Crystal & System & Method & Remark & Mean ICOHP of the intact back bonds to F before the modification (lifted surface Ti bonded to 1 F of the added atoms) [eV] & Mean ICOHP of the intact back bonds to F after the modification (lifted surface Ti bonded to 1 F of the added atoms) [eV] \\
\hline
fluorinated anatase TiO₂(101) with 5.2 terminal and 5.2 bridge-bonded F/nm², after 2:1 F-for-O substitution at 0.9 O/nm² & 1.16 nm² cell & r2SCAN+rVV10 & a rebuilt layer, which a real surface needn't reach; from a provisional projection & -3.18 & -2.44 \\